Relaxed structures from a DFT study of SiH3CH3 adsorbed on Ni-terminated δ-Ni2Si(100) (axes b < a < c) precovered with 5.7 CO per nm²

They can include metastable forms and reference structures, such as a clean host or a free molecule. Learned potentials proposed many of the starting structures, and made any amorphous part.

A slab (C7H6Ni48O6Si25), relaxed in rev-vdW-DF2 with the first 32 atoms held:
92
Lattice="10.2355 0 0 -0.551 10.2207 0 0 0 27.5" pbc="T T F"
Ni 0.311 1.679 6
Ni 7.85 4.234 6
Ni 5.154 6.789 6
Ni 2.457 9.344 6
Ni 4.737 0.949 6.646
Ni 2.041 3.504 6.646
Ni 9.58 6.059 6.646
Ni 6.883 8.614 6.646
Si 9.008 0.055 6.872
Si 6.311 2.61 6.872
Si 3.615 5.165 6.872
Si 0.918 7.72 6.872
Si 2.542 1.332 7.232
Si -0.155 3.887 7.232
Si 7.384 6.443 7.232
Si 4.687 8.998 7.232
Ni 8.507 2.226 7.459
Ni 5.81 4.782 7.459
Ni 3.114 7.337 7.459
Ni 0.417 9.892 7.459
Ni 6.777 0.401 8.104
Ni 4.081 2.956 8.104
Ni 1.384 5.511 8.104
Ni 8.923 8.067 8.104
Ni 0.762 2.154 8.508
Ni 8.3 4.709 8.508
Ni 5.604 7.264 8.508
Ni 2.907 9.819 8.508
Ni 9.268 0.329 9.154
Ni 6.571 2.884 9.154
Ni 3.874 5.439 9.154
Ni 1.178 7.994 9.154
Si 5.003 1.232 9.295
Si 2.31 3.786 9.3
Si 9.845 6.344 9.306
Si 7.152 8.891 9.296
Si 8.751 2.486 9.742
Si 6.052 5.036 9.739
Si 3.356 7.594 9.743
Si 0.664 10.15 9.733
Ni 2.788 1.592 9.894
Ni 0.094 4.157 9.886
Ni 7.627 6.697 9.897
Ni 4.938 9.259 9.881
Ni 7.239 0.898 10.645
Ni 9.401 8.558 10.626
Ni 4.55 3.453 10.655
Ni 1.855 6.011 10.662
Ni 0.233 1.587 11.101
Ni 7.774 4.163 11.081
Ni 5.085 6.704 11.085
Ni 2.358 9.25 11.12
Ni 4.656 0.869 11.486
Ni 1.966 3.417 11.492
Ni 9.508 5.996 11.511
Ni 6.816 8.535 11.495
Si 6.196 2.486 12.129
Si 9.995 3.807 12.14
Si 3.498 5.04 12.138
Si 4.606 8.912 12.137
Si 8.351 10.16 12.1
Si 2.442 1.222 12.166
Si 7.32 6.376 12.187
Si 0.807 7.608 12.159
Ni 8.446 2.17 12.595
Ni 5.756 4.72 12.6
Ni 3.067 7.269 12.617
Ni 0.346 9.825 12.662
Ni 6.65 0.264 12.963
Ni 3.947 2.807 12.97
Ni 1.256 5.371 12.98
Ni 8.832 7.981 12.974
H 1.209 0.073 14.116
C 8.561 2.481 14.335
C 5.965 4.889 14.349
C 3.488 7.367 14.333
H 8.555 7.841 14.499
C 6.399 0.073 14.704
C 3.713 2.522 14.698
C 1.127 5.004 14.704
Si 9.703 9.146 14.742
O 3.813 7.391 15.438
H 8.794 10.147 15.37
O 8.6 2.721 15.46
O 6.102 4.987 15.487
H 1.145 7.563 15.705
O 3.535 2.295 15.813
O 1.046 4.719 15.817
O 5.658 10.17 15.832
C 0.514 8.372 16.087
H 1.161 9.129 16.555
H -0.147 7.955 16.861

A slab (C7H6Ni48O6Si25), relaxed in rev-vdW-DF2 with the first 32 atoms held:
92
Lattice="10.2355 0 0 -0.551 10.2207 0 0 0 27.5" pbc="T T F"
Ni 0.311 1.679 6
Ni 7.85 4.234 6
Ni 5.154 6.789 6
Ni 2.457 9.344 6
Ni 4.737 0.949 6.646
Ni 2.041 3.504 6.646
Ni 9.58 6.059 6.646
Ni 6.883 8.614 6.646
Si 9.008 0.055 6.872
Si 6.311 2.61 6.872
Si 3.615 5.165 6.872
Si 0.918 7.72 6.872
Si 2.542 1.332 7.232
Si -0.155 3.887 7.232
Si 7.384 6.443 7.232
Si 4.687 8.998 7.232
Ni 8.507 2.226 7.459
Ni 5.81 4.782 7.459
Ni 3.114 7.337 7.459
Ni 0.417 9.892 7.459
Ni 6.777 0.401 8.104
Ni 4.081 2.956 8.104
Ni 1.384 5.511 8.104
Ni 8.923 8.067 8.104
Ni 0.762 2.154 8.508
Ni 8.3 4.709 8.508
Ni 5.604 7.264 8.508
Ni 2.907 9.819 8.508
Ni 9.268 0.329 9.154
Ni 6.571 2.884 9.154
Ni 3.874 5.439 9.154
Ni 1.178 7.994 9.154
Si 7.145 8.891 9.245
Si 5.008 1.238 9.322
Si 2.311 3.789 9.309
Si 9.853 6.345 9.321
Si 8.753 2.489 9.733
Si 6.049 5.034 9.74
Si 3.353 7.589 9.74
Si 0.666 10.152 9.733
Ni 2.797 1.596 9.897
Ni 0.094 4.157 9.897
Ni 7.635 6.693 9.873
Ni 4.924 9.263 9.873
Ni 7.231 0.917 10.646
Ni 9.413 8.548 10.646
Ni 4.56 3.449 10.679
Ni 1.85 6.017 10.678
Ni 0.244 1.608 11.093
Ni 7.765 4.143 11.095
Ni 5.041 6.671 11.126
Ni 2.371 9.255 11.095
Ni 6.786 8.512 11.402
Ni 4.685 0.849 11.53
Ni 1.97 3.43 11.503
Ni 9.482 6.002 11.529
Si 8.373 10.187 12.027
Si 7.272 6.336 12.132
Si 4.587 8.88 12.132
Si 2.464 1.237 12.151
Si 6.192 2.451 12.184
Si 9.989 3.805 12.151
Si 3.493 5.036 12.176
Si 0.766 7.593 12.183
Ni 8.438 2.163 12.604
Ni 5.748 4.689 12.638
Ni 3.025 7.27 12.638
Ni 0.357 9.82 12.603
Ni 6.743 0.114 12.953
Ni 3.944 2.806 12.997
Ni 1.241 5.368 12.996
Ni 8.638 8.017 12.953
C 0.59 9.947 14.349
C 8.553 2.4 14.35
C 5.975 4.844 14.388
C 3.167 7.504 14.388
H 8.487 7.683 14.43
H 5.862 10.168 14.429
Si 7.073 8.817 14.537
C 3.715 2.563 14.735
C 0.999 5.135 14.734
H 6.062 7.749 14.798
O 8.61 2.598 15.483
O 6.123 4.906 15.527
O 3.221 7.653 15.527
O 0.787 10.014 15.482
O 3.554 2.397 15.862
O 0.832 4.976 15.861
H 8.996 0.036 16.082
C 7.69 9.469 16.194
H 8.137 8.644 16.768
H 6.845 9.882 16.763

A slab (C7H6Ni48O6Si25), relaxed in rev-vdW-DF2 with the first 32 atoms held:
92
Lattice="10.2355 0 0 -0.551 10.2207 0 0 0 27.5" pbc="T T F"
Ni 0.311 1.679 6
Ni 7.85 4.234 6
Ni 5.154 6.789 6
Ni 2.457 9.344 6
Ni 4.737 0.949 6.646
Ni 2.041 3.504 6.646
Ni 9.58 6.059 6.646
Ni 6.883 8.614 6.646
Si 9.008 0.055 6.872
Si 6.311 2.61 6.872
Si 3.615 5.165 6.872
Si 0.918 7.72 6.872
Si 2.542 1.332 7.232
Si -0.155 3.887 7.232
Si 7.384 6.443 7.232
Si 4.687 8.998 7.232
Ni 8.507 2.226 7.459
Ni 5.81 4.782 7.459
Ni 3.114 7.337 7.459
Ni 0.417 9.892 7.459
Ni 6.777 0.401 8.104
Ni 4.081 2.956 8.104
Ni 1.384 5.511 8.104
Ni 8.923 8.067 8.104
Ni 0.762 2.154 8.508
Ni 8.3 4.709 8.508
Ni 5.604 7.264 8.508
Ni 2.907 9.819 8.508
Ni 9.268 0.329 9.154
Ni 6.571 2.884 9.154
Ni 3.874 5.439 9.154
Ni 1.178 7.994 9.154
Si 5.002 1.223 9.302
Si 2.304 3.783 9.306
Si 9.845 6.337 9.309
Si 7.143 8.892 9.305
Si 6.058 5.046 9.722
Si 0.667 10.154 9.725
Si 8.724 2.46 9.797
Si 3.326 7.564 9.808
Ni 2.803 1.604 9.898
Ni 0.069 4.123 9.897
Ni 7.643 6.716 9.9
Ni 4.905 9.227 9.9
Ni 7.166 0.813 10.555
Ni 1.773 5.923 10.572
Ni 4.574 3.481 10.672
Ni 9.425 8.58 10.669
Ni 0.345 1.63 11.051
Ni 7.787 4.267 11.064
Ni 5.182 6.724 11.071
Ni 2.384 9.369 11.083
Ni 4.71 0.903 11.509
Ni 2.005 3.462 11.51
Ni 9.55 6.018 11.516
Ni 6.836 8.574 11.51
Si 8.383 10.196 12.124
Si 2.512 1.283 12.175
Ni 8.477 2.195 12.206
Si 6.236 2.536 12.155
Si -0.188 3.851 12.206
Si 3.543 5.08 12.177
Si 7.345 6.402 12.177
Ni 3.081 7.299 12.227
Si 0.84 7.646 12.202
Si 4.654 8.968 12.222
Ni 0.386 9.892 12.646
Ni 5.798 4.765 12.656
Ni 6.754 0.366 12.947
Ni 3.995 2.854 12.997
Ni 1.342 5.453 12.96
Ni 8.83 7.976 12.995
C 0.947 0.086 14.368
C 6.032 4.958 14.402
C 6.795 0.345 14.712
C 3.812 2.622 14.742
C 1.282 5.247 14.716
C 8.633 7.777 14.743
H 3.358 9.709 14.888
H 4.276 7.532 15.38
O 0.893 0.392 15.477
O 6.179 5.062 15.538
H 1.896 7.933 15.594
Si 3.246 8.533 15.809
O 6.849 0.343 15.862
O 3.692 2.46 15.875
O 1.247 5.073 15.852
O 8.501 7.643 15.878
C 3.483 9.055 17.591
H 4.479 9.492 17.742
H 2.731 9.807 17.871
H 3.376 8.193 18.266

A slab (C7H6Ni48O6Si25), relaxed in rev-vdW-DF2 with the first 32 atoms held:
92
Lattice="10.2355 0 0 -0.551 10.2207 0 0 0 27.5" pbc="T T F"
Ni 0.311 1.679 6
Ni 7.85 4.234 6
Ni 5.154 6.789 6
Ni 2.457 9.344 6
Ni 4.737 0.949 6.646
Ni 2.041 3.504 6.646
Ni 9.58 6.059 6.646
Ni 6.883 8.614 6.646
Si 9.008 0.055 6.872
Si 6.311 2.61 6.872
Si 3.615 5.165 6.872
Si 0.918 7.72 6.872
Si 2.542 1.332 7.232
Si -0.155 3.887 7.232
Si 7.384 6.443 7.232
Si 4.687 8.998 7.232
Ni 8.507 2.226 7.459
Ni 5.81 4.782 7.459
Ni 3.114 7.337 7.459
Ni 0.417 9.892 7.459
Ni 6.777 0.401 8.104
Ni 4.081 2.956 8.104
Ni 1.384 5.511 8.104
Ni 8.923 8.067 8.104
Ni 0.762 2.154 8.508
Ni 8.3 4.709 8.508
Ni 5.604 7.264 8.508
Ni 2.907 9.819 8.508
Ni 9.268 0.329 9.154
Ni 6.571 2.884 9.154
Ni 3.874 5.439 9.154
Ni 1.178 7.994 9.154
Si 5.002 1.226 9.299
Si 2.306 3.784 9.296
Si 9.842 6.338 9.301
Si 7.143 8.888 9.308
Si 6.043 5.036 9.736
Si 3.356 7.583 9.734
Si 8.73 2.47 9.797
Si 0.648 10.129 9.797
Ni 2.793 1.597 9.893
Ni 0.096 4.152 9.896
Ni 7.613 6.685 9.898
Ni 4.917 9.238 9.896
Ni 7.181 0.807 10.568
Ni 9.309 8.491 10.566
Ni 4.574 3.464 10.673
Ni 1.865 6.035 10.676
Ni 0.346 1.716 11.056
Ni 7.783 4.252 11.077
Ni 5.089 6.722 11.08
Ni 2.478 9.276 11.076
Ni 4.694 0.911 11.5
Ni 2.024 3.484 11.499
Ni 9.545 6.017 11.505
Ni 6.822 8.55 11.515
Si 2.502 1.274 12.179
Ni 8.471 2.173 12.236
Si 6.233 2.527 12.165
Si 10.026 3.847 12.183
Si 3.539 5.086 12.164
Si 7.348 6.406 12.191
Si 0.842 7.638 12.173
Si 4.656 8.96 12.189
Ni 0.365 9.853 12.235
Si 8.358 10.172 12.181
Ni 5.788 4.764 12.633
Ni 3.1 7.317 12.634
Ni 6.714 0.35 12.959
Ni 3.988 2.856 12.997
Ni 1.297 5.411 13.001
Ni 8.874 8.003 12.955
C 5.963 5.007 14.379
C 3.351 7.557 14.372
C 6.669 0.309 14.729
C 3.782 2.628 14.742
C 1.16 5.153 14.749
C 8.811 7.974 14.723
O 6.058 5.168 15.515
O 3.52 7.71 15.5
O 6.647 0.293 15.878
O 3.642 2.462 15.871
O 1.084 4.966 15.881
O 8.776 7.969 15.872
H 2.483 0.137 17.025
H 9.863 1.147 17.353
H 0.937 8.935 17.431
C 1.361 9.868 17.828
Si 0.556 0.778 18.468
H 2.067 9.604 18.628
H 1.132 2.037 19.025
H 9.993 0.105 19.534

A slab (C7H6Ni48O6Si25), relaxed in rev-vdW-DF2 with the first 32 atoms held:
92
Lattice="10.2355 0 0 -0.551 10.2207 0 0 0 27.5" pbc="T T F"
Ni 0.311 1.679 6
Ni 7.85 4.234 6
Ni 5.154 6.789 6
Ni 2.457 9.344 6
Ni 4.737 0.949 6.646
Ni 2.041 3.504 6.646
Ni 9.58 6.059 6.646
Ni 6.883 8.614 6.646
Si 9.008 0.055 6.872
Si 6.311 2.61 6.872
Si 3.615 5.165 6.872
Si 0.918 7.72 6.872
Si 2.542 1.332 7.232
Si -0.155 3.887 7.232
Si 7.384 6.443 7.232
Si 4.687 8.998 7.232
Ni 8.507 2.226 7.459
Ni 5.81 4.782 7.459
Ni 3.114 7.337 7.459
Ni 0.417 9.892 7.459
Ni 6.777 0.401 8.104
Ni 4.081 2.956 8.104
Ni 1.384 5.511 8.104
Ni 8.923 8.067 8.104
Ni 0.762 2.154 8.508
Ni 8.3 4.709 8.508
Ni 5.604 7.264 8.508
Ni 2.907 9.819 8.508
Ni 9.268 0.329 9.154
Ni 6.571 2.884 9.154
Ni 3.874 5.439 9.154
Ni 1.178 7.994 9.154
Si 5.002 1.224 9.304
Si 2.302 3.784 9.308
Si 9.844 6.334 9.304
Si 7.144 8.893 9.305
Si 6.06 5.045 9.723
Si 0.667 10.156 9.724
Si 8.723 2.455 9.801
Si 3.331 7.566 9.801
Ni 2.802 1.607 9.898
Ni 0.065 4.119 9.903
Ni 7.644 6.716 9.898
Ni 4.908 9.23 9.901
Ni 7.168 0.814 10.564
Ni 1.774 5.923 10.564
Ni 4.577 3.477 10.669
Ni 9.416 8.588 10.668
Ni 0.344 1.62 11.065
Ni 7.788 4.263 11.066
Ni 5.187 6.73 11.065
Ni 2.397 9.374 11.065
Ni 4.707 0.907 11.511
Ni 1.998 3.471 11.515
Ni 9.549 6.014 11.51
Ni 6.843 8.579 11.513
Si 2.505 1.29 12.171
Ni 8.478 2.195 12.215
Si 6.237 2.535 12.167
Si -0.185 3.857 12.222
Si 3.545 5.087 12.158
Si 7.346 6.401 12.172
Ni 3.085 7.307 12.215
Si 0.843 7.646 12.158
Si 4.657 8.965 12.218
Si 8.388 10.196 12.161
Ni 0.403 9.876 12.645
Ni 5.796 4.767 12.65
Ni 6.743 0.361 12.955
Ni 3.988 2.864 12.988
Ni 1.349 5.478 12.958
Ni 8.836 7.968 12.99
C 5.983 4.994 14.399
C 0.6 10.096 14.392
C 6.693 0.306 14.722
C 3.689 2.711 14.726
C 1.308 5.476 14.727
C 8.652 7.72 14.733
O 1.264 0.008 15.529
O 6.089 5.131 15.536
O 3.45 2.622 15.848
O 6.667 0.274 15.87
O 1.289 5.492 15.876
O 8.534 7.537 15.863
H 0.62 8.121 17.488
H 1.898 7.26 18.378
H 9.612 5.511 18.509
C 0.951 7.807 18.488
H 1.147 8.713 19.079
Si -0.353 6.738 19.315
H 8.601 7.49 19.462
H 0.102 6.315 20.673

A slab (C6Ni48O6Si24), relaxed in rev-vdW-DF2 with the first 32 atoms held:
84
Lattice="10.2355 0 0 -0.551 10.2207 0 0 0 27.5" pbc="T T F"
Ni 0.311 1.679 6
Ni 7.85 4.234 6
Ni 5.154 6.789 6
Ni 2.457 9.344 6
Ni 4.737 0.949 6.646
Ni 2.041 3.504 6.646
Ni 9.58 6.059 6.646
Ni 6.883 8.614 6.646
Si 9.008 0.055 6.872
Si 6.311 2.61 6.872
Si 3.615 5.165 6.872
Si 0.918 7.72 6.872
Si 2.542 1.332 7.232
Si -0.155 3.887 7.232
Si 7.384 6.443 7.232
Si 4.687 8.998 7.232
Ni 8.507 2.226 7.459
Ni 5.81 4.782 7.459
Ni 3.114 7.337 7.459
Ni 0.417 9.892 7.459
Ni 6.777 0.401 8.104
Ni 4.081 2.956 8.104
Ni 1.384 5.511 8.104
Ni 8.923 8.067 8.104
Ni 0.762 2.154 8.508
Ni 8.3 4.709 8.508
Ni 5.604 7.264 8.508
Ni 2.907 9.819 8.508
Ni 9.268 0.329 9.154
Ni 6.571 2.884 9.154
Ni 3.874 5.439 9.154
Ni 1.178 7.994 9.154
Si 5.006 1.23 9.3
Si 2.307 3.787 9.3
Si 9.84 6.344 9.321
Si 7.153 8.89 9.321
Si 8.747 2.491 9.734
Si 6.043 5.027 9.745
Si 3.365 7.591 9.734
Si 0.648 10.136 9.795
Ni 2.788 1.592 9.893
Ni 0.096 4.159 9.895
Ni 7.607 6.677 9.907
Ni 4.945 9.263 9.895
Ni 9.327 8.493 10.515
Ni 7.288 0.895 10.678
Ni 4.551 3.453 10.664
Ni 1.849 6.048 10.678
Ni 0.232 1.694 11.081
Ni 7.776 4.166 11.08
Ni 5.089 6.712 11.08
Ni 2.476 9.267 11.081
Ni 4.688 0.895 11.497
Ni 1.99 3.451 11.497
Ni 9.517 5.993 11.529
Ni 6.821 8.548 11.529
Si 6.217 2.502 12.142
Si 3.511 5.065 12.141
Si 2.472 1.259 12.173
Si 10.01 3.833 12.163
Si 7.333 6.388 12.209
Si 0.819 7.618 12.21
Si 4.637 8.924 12.163
Ni 0.356 9.828 12.219
Si 8.36 10.171 12.211
Ni 8.462 2.2 12.634
Ni 5.763 4.732 12.596
Ni 3.089 7.291 12.633
Ni 8.852 7.992 12.859
Ni 6.662 0.287 13.002
Ni 3.967 2.836 12.986
Ni 1.277 5.389 13.002
C 5.939 4.928 14.346
C 8.629 2.444 14.379
C 3.315 7.479 14.379
C 6.385 0.131 14.745
C 3.749 2.599 14.727
C 1.141 5.099 14.744
O 8.715 2.608 15.515
O 6.044 5.048 15.486
O 3.466 7.58 15.514
O 6.192 0.025 15.873
O 3.598 2.433 15.855
O 1.051 4.894 15.872
